DFT results

Compound	Space group	System	Method	Remark	Result
ScInN2	P3m1	-	SevenNet-l3i5 (machine-learned potential)	without LO-TO splitting	highest zone-center phonon 596 cm-1
hexagonal Sc3NiGa3Ge2	P-62m	-	MACE-MPA-0 (machine-learned potential)	-	volume 17.1 Å³/atom
trigonal Hf4Se7Te	P3m1	under biaxial strain of -3% in the (0001) plane	TPSS	-	density of states within about 0.4 eV of the Fermi level 0.169 states/eV per atom
MnAgCu2	R-3m	-	DFT (r2SCAN)	-	magnetic moment 0.00 μB/atom